DFT results

We ran scalar-relativistic r2SCAN on a neutral Ar atom interacting with a neutral Bi atom in vacuum (for the lowest-energy unrestricted determinant found) and found that its ⟨S**2⟩ at r = 0.7 Å is 3.76, its ⟨S**2⟩ at r = 0.8 Å is 3.76, its ⟨S**2⟩ at r = 0.9 Å is 0.76, its ⟨S**2⟩ at r = 1 Å is 0.76, its ⟨S**2⟩ at r = 1.1 Å is 0.76 and its ⟨S**2⟩ at r = 1.2 Å is 0.76.
When the Ru–H bond in gas-phase RuH is calculated with r2SCAN-D4//ωB97X-D3(BJ) (remark: not checked against measurements; an atom's spin-orbit lowering may be too small), the bond dissociation energy at 0 K is 2.70 eV.
We ran transition-state theory on HSE06-D3(BJ)//r2SCAN+rVV10 with a ωB97M-V cluster correction on the etch step (*O)2SiF2 + FNO(g) → (*O)SiF3 + *ONO (FNO breaking the Si-O back bond; once the site has reacted with 1 HF) on hydroxylated (101) face of α-cristobalite (SiO2) bearing 4.9 Q³ silanols per nm² (in-plane cell area of 1.63 nm²) (remark: r2SCAN+rVV10 missed its lab check on barriers; a lower path may exist) and found that its base-10 logarithm of the reaction rate in s⁻¹ per unoccupied site, starting from the gaseous reactant at 1 Torr and 25 °C is -3.3, its base-10 logarithm of the reaction rate in s⁻¹ per unoccupied site, starting from the gaseous reactant at 1 Torr and 250 °C is -1.4, its base-10 logarithm of the reaction rate in s⁻¹ per unoccupied site, starting from the gaseous reactant at 1 Torr and 600 °C is -0.2, its log₁₀ of the surface reaction rate constant k (s⁻¹) from the adsorbed state at 25 °C is 1.0, its log₁₀ of the surface reaction rate constant k (s⁻¹) from the adsorbed state at 250 °C is 5.5 and its log₁₀ of the surface reaction rate constant k (s⁻¹) from the adsorbed state at 600 °C is 7.9.
When a single Ru atom adsorbed on a suspended 2H-MoSe2 monolayer is calculated with rev-vdW-DF2, the lowest-energy charge state for a mid-gap Fermi level is 0.00 e.
When the gas-phase electron-impact dissociative ionization e + AlHI → AlH⁺ + I + 2e is calculated with ωB97M-V//ωB97X-D3(BJ) (remark: not checked against measurements), the 0 K thermochemical limit for the reaction is 10.19 eV.
We ran optB88-vdW//rev-vdW-DF2 on the reaction Mo(CH3NCH2)(N(CH3)2)* → Mo(N(CH3)2)* + CH3NCH2* on Si-terminated tetragonal MoSi2(112) (remark: this method puts whole depositions too far uphill) and found that its ΔE_rxn (species adsorbed separately) is 0.47 eV.
When the gas-phase reaction MoO2Cl2 + SiH4 → MoO2HCl + SiH3Cl is calculated with ωB97M(2)//PBE0-D3(BJ) (remark: not checked against measurements), the one-step activation enthalpy at 298 K relative to the separated reactants is 107.7 kJ mol⁻¹.
When the N(O)–Zr(In) complex in cubic In2O3 (charge 0, on the In site with 6 O at 2.13 to 2.23 Å, atom: In with 1 N at 2.13 Å and 5 O at 2.16 to 2.26 Å, 2.1 Å from the defect) is calculated with PBEsol ΔSCF on r2SCAN geometries (remark: such values missed their lab check, which had only other elements), the In 3d core-level shift relative to the same site in the perfect crystal is -0.25 eV and the In 3d core-level binding energy shift relative to the average over In sites in the perfect crystal is -0.24 eV.
When Pd on Cu's site in CuAl2 (space group I4/mcm) is calculated with RPBE + defect scattering theory (remark: not checked against measurements), the Δρ_0,avg/c in the dilute limit is 1.07 μΩ cm per at.%.
When the fcc Cu(111) / Lu-terminated CrB-type LuSi(010) junction (stacking listed from the bottom, 6:2 coincidence supercell, up to 3% strain, close-packed rows aligned) is calculated with LAK + Landauer transport (remark: the same calculation in r2SCAN missed its lab check on sharp joins of pure metals; an idealized interface), the areal resistance is 3.08 fΩ m², the mean electron reflectivity seen from the lower Cu is 82.8 %, the mean electron reflection probability, upper LuSi side is 35.4 % and the ballistic Landauer conductance per unit area is 0.1920 ×10¹⁵ S/m².
When Al(CH3)3Cl adsorbed on Mo(110) is calculated with rev-vdW-DF2 (remark: a pose with a barely broken bond is lower; some starts fell apart, so it may be short-lived), the shortest C–Mo bond length between adsorbate and surface is 2.64 angstrom, the shortest Cl–Mo bond length between adsorbate and surface is 2.52 angstrom, the longest Al-C bond length in the adsorbate is 2.01 angstrom and the d_Al–Cl of the adsorbed species is 2.66 angstrom.
When bis(1-dimethylamino-2-propoxo)nickel adsorbed on bare Cu(111) (0.67 intact molecules per nm²) is calculated with r2SCAN+rVV10 (remark: partly dissociated, with a bond stretched by over 18%), the surface deformation energy is 0.26 eV, the adsorbate strain energy (distortion/interaction analysis) is 2.71 eV, the interaction energy of the strained adsorbate and surface in the distortion/interaction analysis is -5.16 eV and the change in nonlocal dispersion energy on adsorption is -1.17 eV.
When gaseous GaCl(NH3) (name: amminechlorogallium) is calculated with r2SCAN-D4//ωB97X-D3(BJ) (remark: not checked against measurements; the ion is at best metastable), the VDE of the anion (dissociated into weakly bound fragments) is 0.62 eV.
We ran r2SCAN+rVV10//rev-vdW-DF2 on SiH3 adsorbed on Rh(111) precovered with 6.0 Cl per nm² (1.01 nm² cell) (remark: the same calculation in rev-vdW-DF2 missed its lab check on clean surfaces; a bond is so stretched that an adsorbate may be little more than its pieces; an adsorbed state may be short-lived; the slab's lower magnetic state isn't used) and found that its formation energy (reference species: SiH4(g), H2(g)) is -2.06 eV.
We ran B2GP-PLYP-D3(BJ)//ωB97X-D3(BJ) on gaseous CN (name: cyano radical) (remark: not checked against measurements) and found that its vertical IP is 14.24 eV, its vertical electron affinity (VEA) is 3.99 eV and its vertical detachment energy of the anion is 4.00 eV.
We ran r2SCAN ΔSCF on r2SCAN+rVV10 geometries on a surface Si atom (bonded to 4 Ni and Si, and to F of the adsorbate; 0.1 Å above the adsorbate-free surface's top heavy atom; one of 2 alike) beside reacted MoF6 (split into F4Mo (on Ni and Si) and 2 × F (on Si)) on bare NiSi(010), in the setting Pnma, whose b is the shortest axis (coverage 0.89 per nm²) (remark: its lab check passed, but had no case like this; the thin slab distorts; the surface is metastable, as it has a lower form; other products may be lower) and found that its Fermi-referenced Si 2p3/2 XPS binding energy calibrated to a single measured peak is 100.11 eV, its E_B(Si 2p3/2) − E_B(substrate Si 2p3/2) is 0.54 eV, its initial-state part of BE(Si 2p3/2) − BE(substrate Si 2p3/2) is 0.28 eV and its final-state term of ΔE_B(Si 2p3/2) relative to the substrate peak is 0.26 eV.
We ran a collision-limit estimate on r2SCAN-D4//PBE0-D3(BJ) on the gas-phase reaction LaCp3(NH2Me) → LaCp3 + MeNH2 (remark: not checked against measurements) and found that its log10 of the upper limit to the high-pressure-limit rate constant (s⁻¹) at 200 °C is 8.7, its log10 of the upper limit to the high-pressure-limit rate constant (s⁻¹) at 300 °C is 10.2 and its log10 of the upper limit to the high-pressure-limit rate constant (s⁻¹) at 400 °C is 11.3.
We ran scalar-relativistic ωB97M-V on a neutral Fe atom interacting with a neutral Ga atom in vacuum (lowest electronic state found, relative to the separated-atom limit) (remark: not checked against measurements) and found that its interatomic potential energy U(r) at r = 2 Å is -0.122 eV and its interatomic potential energy U(r) at r = 2.2 Å is -0.843 eV.
We ran r2SCAN+rVV10 on r2SCAN geometries on one impact of a neutral 25 eV He atom on pristine W(100) (incident along the normal, on a line that passes 1.65 Å from W at the top and 1.80 Å from W at the top, slab at 0 K, at the moment of the greatest force on the projectile) (remark: not checked against measurements; one trajectory, not a mean) and found that its potential energy relative to the slab at rest and the projectile at infinity is 21.61 eV.
When the etch step (*Ge)(*GeF)(*Si)SiF + HF(g) → (*Ge)(*GeF)SiF2 + *SiH (HF breaking the Si-Si back bond) on F-covered Si0.5Ge0.5(100) surface (2×1, 1 F on each dimer atom) (1.22 nm² surface cell, reaction at Si breaking its 2.35 Å bond, initial-state bond distances 1.59 Å (F), 2.35 Å (Si), 2.39 Å (Ge) and 2.47 Å (Ge)) is calculated with transition-state theory on rev-vdW-DF2//r2SCAN+rVV10 (remark: r2SCAN+rVV10 missed its lab check on barriers; one random arrangement of the alloy), the base-10 logarithm of the reaction rate in s⁻¹ per unoccupied site, starting from the gaseous reactant at 1 Torr and 25 °C is -14.7, the base-10 logarithm of the reaction rate in s⁻¹ per unoccupied site, starting from the gaseous reactant at 1 Torr and 250 °C is -7.2, the base-10 logarithm of the reaction rate in s⁻¹ per unoccupied site, starting from the gaseous reactant at 1 Torr and 600 °C is -3.1, the log₁₀ of the surface reaction rate constant k (s⁻¹) from the adsorbed state at 25 °C is -12.9, the log₁₀ of the surface reaction rate constant k (s⁻¹) from the adsorbed state at 250 °C is -1.9 and the log₁₀ of the surface reaction rate constant k (s⁻¹) from the adsorbed state at 600 °C is 3.9.
We ran PBEsol on wurtzite AlN with P on 8.33% of the anion sites (stress-free, Al48P4N44 cell, single domain) (remark: not checked against measurements) and found that its elastic constant C11 is 339 GPa, its elastic constant C12 is 129 GPa, its elastic constant C13 is 96 GPa, its elastic constant C33 is 333 GPa and its elastic constant C44 is 98 GPa.
We ran CCSD(T)//ωB97X-D3(BJ) on the gas-phase dissociative electron attachment e⁻ + thiophene → C4H3S⁻ (SMILES [c]1ccsc1) + H (remark: not checked against measurements) and found that its 0 K thermochemical limit for the reaction is 3.32 eV.
We ran scalar-relativistic r2SCAN on a neutral H atom interacting with a neutral Cd atom in vacuum (lowest-energy state found, μ > 0 for Cd(δ+) polarity) and found that its dipole moment at R = 1.2 Å is -0.45 D, its dipole moment at R = 1.3 Å is -0.28 D, its dipole moment at R = 1.4 Å is -0.09 D and its dipole moment at R = 1.5 Å is 0.12 D.
When the C interstitial at SiO2/4H-SiC interfaces on the two polar faces (6.1 Å into the 4H-SiC from interface 2, the C face, (000-1), of 4H-SiC against SiO2, bonded to 1 C + 2 Si at charge +2, bonded to 4 Si at charge -2) is calculated with TASK (remark: one site in one model; a lower state of another sort isn't counted; the defect moves or rebonds away from this site; the same calculation in HSE06 missed its lab check), the effective U for charge state 0 is 1.01 eV and the effective U for charge state -1 is -0.07 eV.
We ran r2SCAN+rVV10 on the reaction Si-C + H2 → Si-H + H-C of one molecule with one Si-C bond in organosilicate glass (SiCOH) with 25% of its bridges as Si-CH2-Si (Si32C16O48H32 model) (in the activated complex, from one site chosen for its low-lying saddle point, scissile bond 1.88 Å, target Si with a first shell of 1 O and 3 C, leaving C with 2 H and 2 Si at 107°, 108° and 117° to the scissile bond) (remark: the glass is a bond-switching model; other bonds change too) and found that its ν_imag (rest of the glass frozen) is 1057 1/cm, its Si–C distance (attacked atom to leaving atom) is 2.25 angstrom, its distance from the molecule-derived attacking H to the attacked Si site is 1.65 angstrom, its r(attacking H···transferred H) is 1.16 angstrom and its distance between the leaving-group carbon and the transferring hydrogen is 1.34 angstrom.
When Ru on Si's site in a stack of amorphous SiO2 between Ru(0001) electrodes with 1.1 more O per nm² (interface 1, 2.1 Å from the electrode's outermost plane, site with 4 O neighbours, 10.5×10¹³ per cm²) is calculated with HSE06 (remark: one site in one model; includes another atom's leaving its site; a lower electronic state wasn't used; includes a false magnetism of the electrode), the Bader electron transfer from the defect to the electrode is -0.89 and the Bader charge of the Ru atom is 0.91 e.
When a C atom (bonded to 2 H and 2 C; C-C 1.50 to 1.52 Å) of gaseous butanal (isolated gas-phase molecule) is calculated with PBEsol ΔSCF on r2SCAN+rVV10 geometries, the C 1s BE (vs. E_vac, one-point calibration to experiment) is 291.19 eV and the C 1s core-level shift with respect to C bound to 4 H atoms in gaseous CH4 is 0.35 eV.
When a loss peak (mostly the Si-H stretch of SiH2 bonded to two Si; the higher in wavenumber of 2 such) in the infrared difference spectrum (after less before, reacting groups only, field normal to the surface, 20 cm-1 line width) of the step H* + H* → H2(g) (with both atoms from the first of two neighbouring top atoms that aren't dimerised (SiH-H and SiH-H); each site atom also has an outer H) on H-covered Si(001)-2×1 (2.4 nm² cell) is calculated with r2SCAN+rVV10 (remark: not checked against measurements; this method's intensities are noisy on Si and Ge, and weak ones by twofold or more; the product may have lower forms), the IR intensity loss per cell (equivalent single line of the same peak height) is 18 km/mol.
We ran PBEsol on orthorhombic TiNiSi (space group No. 62) (r2SCAN-optimized geometry with lattice parameters b < a < c) and found that its Sharvin conductance per unit area through the (001) plane is 0.0644 ×10¹⁵ S/m², its Sharvin conductance per unit area through the (100) plane is 0.0642 ×10¹⁵ S/m², its Sharvin conductance per unit area through the (010) plane is 0.0845 ×10¹⁵ S/m², its Sharvin conductance per unit area through the (110) plane is 0.0815 ×10¹⁵ S/m², its Sharvin conductance per unit area through the (101) plane is 0.0651 ×10¹⁵ S/m² and its Sharvin conductance per unit area through the (011) plane is 0.0811 ×10¹⁵ S/m².
When interstitial O at the coincidence interface of IrAl(110) with Ta-terminated WC-type TaN(0001) (one solute atom per 1.14 nm², matched at 9:16 surface cells, rotated by 5.9°, TaN strained by -0.4% and -4.2%) is calculated with RPBE (remark: the same calculation in r2SCAN missed its lab check; an idealized interface, with no sites tried inside the TaN; the conductor would break within itself first), the Rice-Wang change in cleavage work per impurity atom (negative when embrittling), impurity left on the IrAl side of the cleaved interface is -0.41 eV.
When an F atom (bonded to Al of the surface; F-surface Al 1.66 Å) of reacted MoF6 (split into F4Mo (on Al and O) and 2 × F (on Al)) on clean (0001)-oriented α-Al2O3 surface (adsorbate coverage of 0.73 per nm²) is calculated with r2SCAN ΔSCF on r2SCAN+rVV10 geometries (remark: its lab check passed, but had no case like this; other products may be lower), the F 1s XPS peak position on a binding-energy scale zeroed at the adsorbate-free surface's vacuum level and calibrated with one measured line is 688.90 eV.
When [Rh(OH)4(H2O)2]⁻ dissolved in water (octahedral, S = 0) is calculated with B3LYP-D4/C-PCM with 12 explicit outer waters, the mean Rh–O(hydroxido) bond length is 2.038 angstrom, the mean Rh–O(H2O) bond length is 2.122 angstrom, the average number of HBs donated to the outer solvating waters is 6.7 and the ⟨n_HB⟩ accepted from outer-shell waters is 8.7.